First-principles data

freestanding (001)-oriented HfO₂ thin film 2 cation layers thick, cut from the ferroelectric orthorhombic Pca2_1 phase, polar axis along c, clean surfaces, labeled by the as-cut polarization
functional: r²SCAN on r²SCAN+rVV10 geometries
remark: not checked against measurements; the film left that phase as it relaxed, and what it became depends on the search
surface excess energy per unit area relative to the parent crystal, averaged over both sides: 1.443 J m-2
E − E(bulk monoclinic P21/c): 1241.3 meV per cation
ΔE_vac (P+ surface minus P− surface): 0.00 eV

freestanding (101)-oriented ZrO₂ thin film 6 cation layers thick, cut from the ferroelectric orthorhombic Pca2_1 phase, polar axis along c, clean surfaces
functional: r²SCAN on r²SCAN+rVV10 geometries
remark: not checked against measurements; includes the effect of the field from its faces' net charge; it may have no barrier to the lower form; only metastable
surface excess energy per unit area relative to the parent crystal, averaged over both sides: 1.816 J m-2
E − E(bulk monoclinic P21/c): 750.4 meV per cation

T-phase (P42/nmc) Hf₀.₅Zr₀.₅O₂ (101) film with 2 layers of metal ions and vacuum on both sides, Miller indices referred to a 3.6 × 3.6 × 5.2 Å cell, alternating Hf and Zr planes, 4 O each replaced by 2 F per surface per 45 Å² cell
functional: PBEsol on r²SCAN+rVV10 geometries
remark: not checked against measurements; the film left that phase as it relaxed, and what it became depends on the search; the phase may yet survive in DFT
area-normalized excess energy ΔE/2A (average of both faces, relative to the crystal and free HF and H₂O at 0 K): -1.100 J m-2
E_rel w.r.t. bulk monoclinic P21/c, HF(g) and H₂O(g) at 0 K: -667.0 meV per cation
reaction energy relative to the bare film per O replaced by 2 F, consuming HF and releasing H₂O (negative if favorable): -1.589 eV
magnitude of the vacuum-level step across the film: 0.00 eV